Simulation summary

Formula; Symmetry; System; Method; Remark; Result
WTa4C5; No. 160; -; PET-OMAD-S (machine-learned potential); "doubtful: it relaxed to a cell whose proportions differ from the given one's by over 8%; without LO-TO splitting"; highest optical phonon frequency at Γ 755 cm-1
La2AsBi; No. 166; -; r2SCAN; -; DOS within ~0.4 eV of E_F 0.152 states/eV per atom
U2PN2; No. 139; -; MACE-MPA-0 (machine-learned potential); without LO-TO splitting; highest optical phonon frequency at Γ 452 cm-1
ZrIrCo4; No. 216; +0.5% uniaxial deformation along [001]; OFR2; -; magnetic moment per atom 1.03 μB per atom
Ni2Nb2Si3Ge; No. 99; in the unit cell of Ni2Mo2Si3Ge; r2SCAN; -; DOS within ~0.2 eV of E_F 0.633 states/eV per atom
Cd7Cu; No. 69; in the unit cell of Ag7Cu; r2SCAN; -; bulk modulus K 158 GPa
SnPb2Si13; No. 111; (001)-plane biaxial strain: -1.2%; PET-MAD-S 1.6 (machine-learned potential); -; volume 22.9 Å3/atom
Ag2PbSiO4; No. 82; under 4 GPa; GLLB-SC; -; computed VBM–CBM gap 3.26 eV